DFT results

| crystal | space group | system | functional | calculated VBM–CBM gap [eV] |
|---|---|---|---|---|
| C1 Ti1 Y1 | #129 | with the lattice vectors of YTiO | TM | 0.0 |